| crystal | space group | case | method | remark | result |
|---|---|---|---|---|---|
| Mo2Al3 | I4/mmm | at 3 gigapascals | LDA | - | DOS near EF (about ±0.2 eV) 0.529 states/eV per atom |
| TaTi5 | P6/mmm | - | r²SCAN | - | DOS near EF (about ±0.2 eV) 1.030 states/eV per atom |
| Ti3N2 | R-3c | lattice parameters set to Zr3N2 values | revTPSS | - | DOS near EF (about ±0.2 eV) 0.613 states/eV per atom |
| WSi4C5 | P3m1 | - | AM05 | - | DOS near EF (about ±0.2 eV) 0.173 states/eV per atom |
| TaSSe | - | sheet, +3% uniaxial strain along a shortest lattice vector, other dimensions held | PBEsol | - | DOS near EF (about ±0.2 eV) 0.814 states/eV per atom; ΔE vs. the undeformed cell 9.060 meV per atom; in-plane uniaxial stress (+ tensile, − compressive) 3.097 N/m |
| Sc4SiSe3 | Cmmm | - | LDA | - | DOS near EF (about ±0.2 eV) 0.451 states/eV per atom |
| TiFeIr6 | P-6m2 | - | OFR2 | not the ground state | DOS near EF (about ±0.2 eV) 0.743 states/eV per atom; spin polarization around the Fermi energy 34.94 %; maximum local spin moment 2.549 Bohr magnetons |
| Sc3RuIr2Al3 | P-62m | uniaxial strain ∥ [0001]: -1.2% | LAK | doubtful | DOS near EF (about ±0.2 eV) 0.729 states/eV per atom |
| Lu3SiN | Cmcm | lattice parameters set to Y3SiN values | r²SCAN | - | DOS near EF (about ±0.2 eV) 0.622 states/eV per atom |
| Ti2NbAl5 | I4/mmm | - | PBEsol | - | DOS near EF (about ±0.2 eV) 0.627 states/eV per atom |
| Ni2SSe2 | R-3m | - | r2SCAN+rVV10 | - | DOS near EF (about ±0.2 eV) 0.624 states/eV per atom |
| Au3Cu7 | C2/m | - | PBEsol | - | DOS near EF (about ±0.2 eV) 0.279 states/eV per atom; polycrystalline shear modulus in the Voigt-Reuss-Hill approximation 49.54 GPa; E_VRH 135.5 GPa; polycrystalline Poisson's ratio ν (Hill average) 0.368; speed of sound (longitudinal, polycrystalline) 4.250 km/s; transverse elastic wave velocity in the polycrystal 1.944 km/s |
| Pt2FeCo | Imm2 | - | HSE03 | - | DOS near EF (about ±0.2 eV) 0.466 states/eV per atom; spin polarization around the Fermi energy -42.77 %; maximum local spin moment 3.442 Bohr magnetons |
| Mg5RhZn | P4/mmm | - | PBEsol | - | DOS near EF (about ±0.2 eV) 0.427 states/eV per atom; polycrystalline shear modulus in the Voigt-Reuss-Hill approximation 26.68 GPa; E_VRH 68.91 GPa; c11 103.9 GPa; c12 19.89 GPa; c13 45.49 GPa |
| δ′-Ti2N | I41/amd | -1.2% uniaxial strain along [001] | r²SCAN | - | DOS near EF (about ±0.2 eV) 0.443 states/eV per atom; ΔE vs. the undeformed cell 1.719 meV per atom; stress along the uniaxial loading direction (positive for tension) -3.336 GPa |
| Nb3C2 | P4/mbm | - | r2SCAN+SOC | - | DOS near EF (about ±0.2 eV) 0.437 states/eV per atom |
| BaMoS3 | Pm-3m | - | PBEsol | - | DOS near EF (about ±0.2 eV) 0.525 states/eV per atom; c44 38.77 GPa |
| BaZnGa2 | Cmcm | - | PBEsol | - | DOS near EF (about ±0.2 eV) 0.345 states/eV per atom; polycrystalline shear modulus in the Voigt-Reuss-Hill approximation 22.02 GPa; E_VRH 56.85 GPa; polycrystalline Poisson's ratio ν (Hill average) 0.291; speed of sound (longitudinal, polycrystalline) 3.496 km/s; transverse elastic wave velocity in the polycrystal 1.898 km/s |
| Hf2Ti2MoIr3 | I-4m2 | +1% equibiaxial strain in (001) | vdW-DF-cx | doubtful: the average over energy may be far from the value at the Fermi level itself, and can even change the other way | DOS near EF (about ±0.2 eV) 0.482 states/eV per atom |
| Ti4Mn3Pd | P4/mmm | - | PBEsol | - | DOS near EF (about ±0.2 eV) 0.696 states/eV per atom; spin polarization around the Fermi energy -22.17 %; maximum local spin moment 0.282 Bohr magnetons |
| ScCu3O6 | Cmmm | uniaxial strain ∥ [010]: -0.5% | v2-sregTM | - | DOS near EF (about ±0.2 eV) 0.663 states/eV per atom |
| Ta3Cu5 | P4/mmm | +2.4% equibiaxial strain in (001) | LDA (VWN) | - | DOS near EF (about ±0.2 eV) 0.957 states/eV per atom |
| Nb8Rh | I4/mmm | - | HSE06 | - | DOS near EF (about ±0.2 eV) 0.711 states/eV per atom |
| Hf2Cu2GeSiSb2 | P-4m2 | - | r2SCAN+SOC | - | DOS near EF (about ±0.2 eV) 0.200 states/eV per atom |